Simulation summary

At the DFT (HSE06) level, the iron aluminum vanadium oxide FeAl2VO6 (R3) (start: HSE06) shows a HSE06 starting-point band gap for G0W0 of 2.22 eV. At the r²SCAN level, the chromium vanadium nitride Cr2V3N3 (I4/mmm) (NSP calculation) shows a bulk modulus K of 313 GPa. At the r²SCAN level, the copper iridium oxide Cu2IrO5 (P1) shows a formation energy of -0.73 eV/atom. According to r²SCAN, MnGaSi (Pmma) has a max. atomic moment of 2.31 μ_B, a net magnetization of 0.60 T, a magnitude of the spin polarisation P at the Fermi energy of 41 % and an energy of the lowest non-ferromagnetic order relative to the ferromagnetic state of 12 meV per magnetic atom.